{"formula": "Cd3Mg2Se5", "sg": "Imm2", "xc": "HSE06", "density ρ [g/cm³]": 4.652, "average distance from each atom to its closest neighbor [angstrom]": 2.599, "unit cell dimension a [angstrom]": 4.295, "lattice parameter b [angstrom]": 21.46, "unit-cell parameter c [angstrom]": 6.048, "mean Mg-site bond distance (CN = 4) [angstrom]": 2.577}
{"formula": "rutile-type ZrO2", "sg": "P42/mnm", "xc": "r²SCAN", "density ρ [g/cm³]": 5.293, "average distance from each atom to its closest neighbor [angstrom]": 2.106, "unit cell dimension a [angstrom]": 4.870, "unit-cell parameter c [angstrom]": 3.260, "minimum pair distance r_min around Zr sites [angstrom]": 2.106, "observed": "ZrO2 (phase not stated): density = 5.73 g/cm³ (298 K)"}